Simulation summary

compound & symmetry & case & theory & computed band gap [eV] & experiment \\
\hline
Bi2Se2Te & - & free-standing 2D crystal, two monolayers stacked with a 180° twist, selenium above selenium & PBE & 1.0 & - \\
Hg2SiGeN4 & P3m1 & 1 + 1 superlattice & PBEsol & 0.0 & - \\
2H-CuScO2 & P63/mmc & - & HSE06 & 3.8 & CuScO2 (phase not stated): optical gap = 3.3 eV \\
ThPSe & P4/nmm & - & WC & 0.0 & - \\
La2Te2BrCl & Pmc21 & 1 + 1 superlattice & HSE06 & 1.4 & - \\
Al3Ga3P4As2 & Cm & (1,1) superlattice & GW (G0W0@PBE) & 2.0 & - \\
ScInO3 & P63/mmc & - & r2SCAN & 3.0 & - \\
C & - & sheet, two layers, parallel, C over C & r2SCAN & 0.0 & - \\
TiW2 & Fmmm & - & PBEsol & 0.0 & - \\
VMoSSeTe2 & P3m1 & 2 + 2 superlattice & r2SCAN+rVV10 & 0.0 & - \\
Zr2MoWN4 & P-6m2 & (3,3) superlattice & PBE & 0.0 & - \\
Li2TaNbO6 & R3 & (2,2) superlattice & HSE06@PBE & 5.5 & - \\